Simulation summary

Compound & System & Theory & Remark & Shortest bond length Hf-O [Å] & Longest bond length Hf-O [Å] & Bond length Hf-Cl (to the adsorbate) [Å] \\
\hline
hydroxylated m-HfO2(-111) with terminal and bridging OH coverages of 2.3 and 2.3 nm⁻² & surface Hf atom (bonded to 6 O, and to Cl of the adsorbate; 1.7 Å below the adsorbate-free surface's top heavy atom) beside the adsorbed product of the step O-H* + O-HfCl3* → (O)2HfCl2* + HCl (earlier: HfCl4 binds at O-H and loses Cl as HCl), coverage 0.76 per nm² & r2SCAN+rVV10 & the product may have lower forms & 2.01 & 2.23 & 3.11 \\